{"formula": "PtRhSi", "sg": "F-43m", "case": "Au_Pt defect, 1 in every 8 substituted", "xc": "r2SCAN", "DOS within ~0.4 eV of EF [states/eV per atom]": 0.294}
{"formula": "sphalerite-type CdSe", "case": "Au_Cd defect, 1 in every 16 substituted", "xc": "HSE06", "remark": "doubtful: it includes the strain energy of another functional's geometry", "substitution energy E_sub [eV]": 2.72}